## Cu2 Mg2 Y1 [I4/mmm, tetragonal], on the lattice of Mg2YPd2
r2SCAN+rVV10 results
electronic density of states near the Fermi level (within about 0.2 eV): 0.546 states/eV per atom

## Hg1 Mg3 S3 Te1 [Pmm2, orthorhombic]
r2SCAN+SOC results
volume: 25.6 Å^3/atom

## B2 La1 Ni1 [Amm2, orthorhombic]
HSE06 results
K0: 119 GPa

## Lu2InGe [Amm2]
SevenNet-0 (machine-learned potential) results
lowest zone-center optical phonon frequency (negative if imaginary): 43.90 cm⁻¹

## As2 C1 N1 Ti4 [P3̄m1, trigonal], on the lattice of Ti4CSb2N
HSE06 results
electronic density of states near the Fermi level (within about 0.2 eV): 0.418 states/eV per atom

## Ge2 O7 Sc1 Y1 [C2, monoclinic], -2.4% biaxial strain in the (001) plane
HSE06 results
cell length a: 6.631 Å
b-axis length: 8.648 Å
c lattice constant: 5.005 Å
mass per unit volume: 4.610 g/cc
mean nearest-neighbor separation: 1.812 Å
distance from oxygen to the closest atom in its first coordination shell: 1.739 Å

## Hf3 Nb5 Ru4 [I4/mmm, tetragonal], +1% uniaxial strain along [001]
r²SCAN results
remark: without LO-TO splitting
highest phonon wavenumber at q = 0 (without LO–TO splitting): 234 cm⁻¹

## Hf1 Rh4 Si1 Zn2 [P4/mmm, tetragonal]
HSE06 results
calculated E_gap: 0.00 eV